Calculated properties

Formula, Symmetry, Functional, Remark, Result
NiRh4Bi5 intermetallic, Cmmm, r2SCAN+rVV10, -, volume 20.9 Å³ per atom
Lu2Sc6CrN9 (lutetium scandium chromium nitride), R-3, HSE06, -, volume 11.5 Å³ per atom
Pt3AgO (platinum silver oxide), P-3, r²SCAN, -, formation enthalpy -0.11 eV/atom
ZnAl2B2ON4, P21, r²SCAN, -, volume 9.7 Å³ per atom
Cu2TiO4 (copper titanium oxide), C2/c, r²SCAN, -, volume 11.1 Å³ per atom
Ca3ZnCoO6, R-3c, r2SCAN+U, -, modulus of rigidity 68 GPa; Young's modulus E 176 GPa
ZnB4Sb3, P1, r2SCAN+rVV10, -, ρ 5.78 g/cm^3; formation energy ΔEcp relative to the most competing phases 67 meV atom⁻¹; E_coh per atom 4.36 eV/atom; electronic density of states at the Fermi level N(EF) 0.15 per eV per atom
CrHfNSe2, P-1, r2SCAN+rVV10, -, volume 17.2 Å³ per atom
Ni2Sc2O5 (nickel scandium oxide), P-3, r2SCAN+U, -, ρ 4.95 g/cm^3; formation energy ΔEcp relative to the most competing phases 66 meV atom⁻¹
SrPtSe2, R-3, r²SCAN, -, ρ 7.26 g/cm^3; formation energy ΔEcp relative to the most competing phases 265 meV atom⁻¹; E_coh per atom 4.25 eV/atom
Nb2Fe3Ge (niobium iron germanide), P63/mmc, r2SCAN+rVV10, -, formation enthalpy -0.25 eV/atom
YbSiBr6, P1, r2SCAN+rVV10, the magnetic order is undecided, maximum on-site magnetic moment 0.49 μB; μ0M 0.02 T; absolute DOS spin polarization at EF 100 %; energy gain of the FM state over the most stable alternative spin configuration 0.0 meV per magnetic atom
ScCr2As2 (scandium chromium arsenide), Cmcm, r2SCAN+rVV10, -, volume 17.1 Å³ per atom
BiSb2S5, Imm2, r2SCAN+rVV10, -, calculated band gap 1.24 eV
Nb3Rh2As2, C2/m, r2SCAN+rVV10, -, formation enthalpy -0.62 eV/atom
Ni4Co3V9B18N18Cl32, P3m1, r2SCAN+rVV10, -, formation enthalpy -1.42 eV/atom